Simulation summary

r2SCAN run on monoclinic ordered ZnSe0.25S0.5Te0.25 in Cm (remark: without LO-TO splitting) finished: top optical phonon = 299 cm⁻¹
r2SCAN run on monoclinic ordered PbS0.8Se0.2 in C2/m, in the unit cell of Ca5S4Se finished: lowest optical phonon at the zone centre (negative if imaginary) = 51.43 cm⁻¹
HISS run on orthorhombic barium metavanadate in Pbam, in the unit cell of BaNb2O6 finished: lowest optical phonon at the zone centre (negative if imaginary) = -498.8 cm⁻¹
RS-DDH run on monoclinic Na3AgBr3I in Cm finished: calculated band gap = 5.6 eV
r²SCAN+rVV10 run on Sr3PbTe4 in Pmmm finished: mean electron mass = 0.18 electron masses
HSE06 run on tetragonal ordered In0.5Sc0.5BN2 in I-42m, in the unit cell of InGaB2N4 finished: calculated smallest direct gap = 3.507 eV
PBEsol run on cubic NbAgCo4 in F-43m (remark: without LO-TO splitting) finished: top optical phonon = 387 cm⁻¹
r2SCAN run on cubic Ni3AuIn4 in Im-3m finished: calculated band gap = 0.0 eV
r2SCAN run on tetragonal Ca2Zn3S4Se in I-4m2 finished: mean electron mass = 0.28 electron masses
SOGGA11 run on trigonal PbHgSe2 in P3m1 finished: lowest optical phonon at the zone centre (negative if imaginary) = 11.81 cm⁻¹
r2SCAN run on Al3InN4 in P-43m finished: bulk modulus = 191 GPa
r2SCAN run on tetragonal PdAuZn in I4mm, (001) biaxial strain, ε = +0.75% finished: lattice constant a = 2.967 Å, lattice constant c = 10.35 Å, density = 13.44 g/cm³, mean distance to the nearest neighbour = 2.623 Å, shortest distance from Pd to its first shell of neighbours = 2.583 Å, longest distance from Pd to its first shell of neighbours = 2.967 Å